First-principles data

formula & case & theory & arsenic-75 quadrupolar coupling constant C$_{Q}$ [MHz] & Voronoi spin population of the atom [electrons] \\
\hline
ZB GaAs & N–vacancy complex (N$_{\mathrm{As}}$–V$_{\mathrm{Ga}}$), charge -1, spin 1, about Cs symmetry, nucleus: As with 3 Ga at 2.44 to 2.46 Å, with the most spin, mean of 2 alike & DD-PBE0 on HSE06 geometries & 54.9 & 0.382 \\